Simulation summary

Fe-I boracite (R3c, No. 161) was studied in HSE06 hybrid DFT, where its calculated Eg equals 4.10 eV.
Within r²SCAN+rVV10, Ag16In15RuTe24Se8 (P1, No. 1) is found to have a cell volume per atom of 31.5 A^3/atom.
MgSb2Te4 (R-3m, No. 166) was studied in the single-layer tool (HSE06, on r²SCAN+rVV10's structure), where its HSE06 energy gap of a single layer in vacuum equals 1.18 eV.
Within r²SCAN+DMFT at 600 K with U = 10 eV, paramagnetic, CaCoO3 (Cmcm, No. 63) (u: 10.0, double counting: following, kelvin: 600) is found to have a DMFT-calculated electronic gap of the paramagnet of 0.0 eV.
cubic indium digermanate (gap: HSE06, wavelength: 589, thickness: 500) was studied in r²SCAN with independent particles and HSE06's gap, at 589 nm, where its n at 589 nm (for ħω < direct Eg) equals 2.02 and its birefringence at 589 nm (if below the direct band gap) equals 0.000.
Hf7MoO16 (P1, No. 1) was studied in r2SCAN meta-GGA, where its cell volume per atom equals 11.0 A^3/atom.
Within r2SCAN meta-GGA, the (110) surface of FeB2 (Pmmn) is found to have a work function Φ of 5.18 eV.
The (001) surface of HfNbSb (I4/mmm) was studied in the study of adsorption in the RPA (on RPBE's orbitals and structures), where its RPA energy of atop CO relative to its most stable non-atop site equals -0.44 eV.
Within HSE06, as a correction to r²SCAN+rVV10, a (010)-oriented LiSbO2 surface (C2/c, No. 15) is found to have an ionization energy of the lowest-energy surface (HSE06) of 5.59 eV and a HSE06 electron affinity of 2.70 eV.
Within r2SCAN meta-GGA, a (110)-oriented Mg2SnGeP4 surface (I-4, No. 82) is found to have a surface formation energy of 0.81 J/m^2.
Within r2SCAN meta-GGA, YSeCl (Pmmn) is found to have a heat of formation of -2.39 eV/atom.
a (111)-oriented GdCu2O4 surface (C2/c, No. 15) was studied in r2SCAN meta-GGA, where its r2SCAN Ead(H2O) equals -0.98 eV and its r²SCAN relative adsorption energy ΔΔE_ads(H2O − NH3) equals 0.168 eV.
Within r²SCAN+rVV10, Cd3BeTe4 (I-42m, No. 121) is found to have a cell volume per atom of 31.1 A^3/atom.
Within r2SCAN meta-GGA, La3IrO7 (Cmcm, No. 63) is found to have a cell volume per atom of 14.5 A^3/atom.
V on Si's site in 4H-SiC (P63mc) was studied in r²SCAN, against HSE06's band edges, where its depth of the donor charge transition level from the CBM equals 1.66 eV, its EA − EV equals 2.23 eV and its deepest defect transition level, from the nearer of the VBM and CBM equals 1.48 eV.
La16C (P3m1, No. 156) was studied in r²SCAN+rVV10, where its mass density equals 6.12 g/cc, its crystal binding energy relative to isolated atoms equals 4.47 eV/atom and its DOS at EF equals 0.817 per eV per atom.